{"formula": "CuGa8", "sg": "I4/mmm", "xc": "r²SCAN", "C_abs/V of a small sphere in water (400–700 nm) [μm²/μm³]": 2.5, "C_abs/V of a small sphere in water (700–1350 nm) [μm²/μm³]": 0.67}
{"formula": "orthorhombic MgAgGa", "sg": "No. 51", "xc": "r²SCAN", "C_abs/V of a small sphere in water (400–700 nm) [μm²/μm³]": 8.5, "C_abs/V of a small sphere in water (700–1350 nm) [μm²/μm³]": 2.8}
{"formula": "orthorhombic NaRh2O4", "sg": "No. 62", "xc": "r²SCAN", "C_abs/V of a small sphere in water (400–700 nm) [μm²/μm³]": 7.8, "C_abs/V of a small sphere in water (700–1350 nm) [μm²/μm³]": 6.6}
{"formula": "antiperovskite Yb3SnO", "xc": "r²SCAN", "C_abs/V of a small sphere in water (400–700 nm) [μm²/μm³]": 15, "C_abs/V of a small sphere in water (700–1350 nm) [μm²/μm³]": 5.9}